First-principles data

Crystal, Case, Theory, Remark, Result
amorphous SiO₂ surface with an OH density of 4.1 nm⁻², "reaction Ru(tmm)(CO)3 → Ru(tmm)(CO)2* + CO (Ru(tmm)(CO)3 = tricarbonyl(trimethylenemethane)ruthenium) at a full inhibitor layer of CF3COOH (bound by CF3COOH + OH* → C2O2F3* + H2O; 3.4 per nm²), less one molecule per cell,, simulation cell cross-section 1.45 nm²", HSE06-D3(BJ)//r²SCAN+rVV10, not checked against measurements; an unconfirmed saddle; one patch of a glass that a learned potential made; the slab has a lower form, "saddle-point energy relative to the isolated reactants 1.38 eV; E_TS − E_IS, with the adsorbed state as initial state (IS) 1.98 eV; ΔE_TS = E_TS(with inhibitor) − E_TS(without inhibitor), best site on each surface 0.44 eV"
non-crystalline Si₃N₄ with 4.3 surface NH₂ and 4.3 surface NH per square nanometer, "reaction Mo(CO)6 → Mo(CO)5* + CO at a full inhibitor layer of hexafluoroacetylacetone (enol) (bound by Hhfac + NH2* → C5HO2F6* + NH3; 1.7 per nm²), less one molecule per cell,, simulation cell cross-section 1.16 nm²", HSE06-D3(BJ)//r²SCAN+rVV10, not checked against measurements; its edge-sharing tetrahedra may be unusually reactive; one patch of a glass that a learned potential made; the slab has a lower form, "saddle-point energy relative to the isolated reactants 0.82 eV; E_TS − E_IS, with the adsorbed state as initial state (IS) 1.55 eV; ΔE_TS = E_TS(with inhibitor) − E_TS(without inhibitor), best site on each surface 0.33 eV; reaction energy to the adsorbed products, relative to the separated reactants 0.09 eV; ΔE_rxn (separated reactants → separated products) 0.26 eV"
bare Ru(0001) surface, "reaction RuO4 → RuO3* + O* at a full inhibitor layer of trichloro(propyl)silane (bound by Si(nPr)Cl3 → SiC3H7Cl* + 2 Cl*; 1.3 per nm²), less one molecule per cell,, simulation cell cross-section 1.57 nm²", rev-vdW-DF2//r²SCAN+rVV10, "not checked against measurements; from a constrained structure, not a true saddle; its electronic state is in doubt", "saddle-point energy relative to the isolated reactants -4.67 eV; ΔE_TS = E_TS(with inhibitor) − E_TS(without inhibitor), best site on each surface -0.13 eV"